Computed values

formula, space group, system, functional, e²qQ/h of ⁷³Ge [MHz], local spin population from Voronoi analysis [electrons]
rutile germanium dioxide, "P4_2/mnm, #136", "vacancy-F pair (VGe–FO), charge -2, spin 1/2, about Cs symmetry, nucleus: Ge with 6 O at 1.74 to 1.97 Å, 1.91 Å from the atom with the most spin", PBEsol on HSE06 geometries, 28.6, -0.007